Computed values

PBEsol run on B7As3Sb4 [R3], -3.6% equibiaxial strain in (0001) finished: harmonic average of the effective mass of holes over crystal directions = 0.244 m₀, half-trace of the in-plane stress tensor (compression negative) = -12.81 GPa
PBEsol run on RbKC2O2 [Cmcm] (remark: doubtful) finished: harmonic average of the effective mass of holes over crystal directions = 2.470 m₀
PBEsol run on SrH2F4 [Fddd] finished: harmonic average of the effective mass of holes over crystal directions = 4.875 m₀, polycrystalline shear modulus in the Voigt-Reuss-Hill approximation = 15.95 GPa, Hill-averaged Young's modulus = 43.12 GPa, Hill-averaged Poisson ratio = 0.352, longitudinal wave velocity of the polycrystalline aggregate = 4.677 km/s
PBEsol run on CuNiSbS3 [P212121], -1% equibiaxial strain in (001) (remark: doubtful: the gap is so narrow that the bands may be inverted) finished: harmonic average of the effective mass of holes over crystal directions = 0.584 m₀
vdW-DF run on LaCN2Cl [P21/m] (remark: doubtful) finished: harmonic average of the effective mass of holes over crystal directions = 4.000 m₀
r2SCAN run on SnSeO5 [C2/c], at p = 6 GPa finished: harmonic average of the effective mass of holes over crystal directions = 2.742 m₀, median optical transition energy E_med = 9.716 eV
r2SCAN run on Y2Pt2O5 [P42/m] (remark: doubtful) finished: harmonic average of the effective mass of holes over crystal directions = 3.855 m₀
PBEsol run on Hg2Zn5S7 [I-4m2] finished: harmonic average of the effective mass of holes over crystal directions = 0.344 m₀, polycrystalline shear modulus in the Voigt-Reuss-Hill approximation = 27.20 GPa, Hill-averaged Young's modulus = 72.57 GPa, elastic stiffness c11 = 116.1 GPa, elastic stiffness c12 = 38.02 GPa
r2SCAN+D3(BJ) run on InSbSSe2 [P3m1], under uniaxial strain of +1% in the [11-20] direction, other dimensions fixed finished: harmonic average of the effective mass of holes over crystal directions = 0.553 m₀, median optical transition energy E_med = 3.437 eV, strain energy = 0.604 meV per atom, σ (uniaxial, tension positive) = 0.803 GPa
LDA run on Mo2O2ICl7 [P1] (remark: doubtful) finished: harmonic average of the effective mass of holes over crystal directions = 2.445 m₀
LDA run on RbCdCl2Br [P4/mmm] finished: harmonic average of the effective mass of holes over crystal directions = 0.524 m₀
r2SCAN run on In2GaBAs4 [I-42m] (remark: doubtful: the gap is so narrow that the bands may be inverted) finished: harmonic average of the effective mass of holes over crystal directions = 0.070 m₀